Computed values

SevenNet-0 (machine-learned potential) gives tetragonal SnGe4S3Te2 in I4mm an enthalpy of formation of -0.17 eV/atom.
HSE06 predicts that tetragonal In4Nb2Ca in I4/mmm has an enthalpy of formation of -0.20 eV/atom.
PBEsol predicts that Rb2Ag2SnSe4 in C222 has an enthalpy of formation of -0.57 eV/atom.
PBEsol predicts that orthorhombic NiPt3Fe4 in Pmmm has an enthalpy of formation of -0.17 eV/atom.
AM05 predicts that cubic PdRuP in F-43m has an enthalpy of formation of -0.54 eV/atom.
SevenNet-l3i5 (machine-learned potential) gives tetragonal Bi4Pt4TiZrMg2 in I-4 an enthalpy of formation of -0.63 eV/atom.
r2SCAN predicts that orthorhombic Au4Pd3Mn in Immm has an enthalpy of formation of -0.25 eV/atom.
SevenNet-0 (machine-learned potential) predicts that orthorhombic SnHgCuAgSe4 in Aem2 has an enthalpy of formation of -0.23 eV/atom.
WC gives monoclinic In2Ag3 in C2/m (remark: doubtful: it includes the strain energy of another functional's geometry) an enthalpy of formation of 0.05 eV/atom.
r2SCAN gives cubic Pb3MgSe4 in P-43m an enthalpy of formation of -0.65 eV/atom.
rSCAN gives tetragonal TiPtCo2Si2 in P-4m2 an enthalpy of formation of -0.22 eV/atom.
TPSS gives Pb3SiC in Ima2 (remark: doubtful: it includes the strain energy of another functional's geometry) an enthalpy of formation of 0.54 eV/atom.